Computed values

## C₄H₁₀N₄Si in #4
r²SCAN with spin–orbit coupling results
VB spin splitting: 1 meV
magnitude of the conduction-band spin splitting: 0.00 meV

## CdAl₄As₄Se in #160
r2SCAN results
Eg (r2SCAN, no SOC): 1.94 eV

## BaCu₂(TeO₃)₂Cl₂ in #4
r²SCAN+U results
Curie temperature TC: 18 K
T_ord (mean field): 41 K
Curie–Weiss temperature: -45 K
magnon bandwidth W: 21 meV

## KSnBi in #186
r²SCAN+rVV10 results
mean Bader basin volume V_Bader of K: 24.1 Å^3
mean Bader basin volume V_Bader of Sn: 42.1 Å^3
mean Bader basin volume V_Bader of Bi: 47.0 Å^3